## MoGeO2 (R-3m, rhombohedral)
PET-MAD-S 1.6 (machine-learned potential) results
volume: 11.7 Å³/atom